MoVSSe3 (space group P3m1) (+2% biaxial strain parallel to (0001)) was studied in PBE+D3(BJ), where its εzz (z normal to the (0001) plane) equals -1.029 %.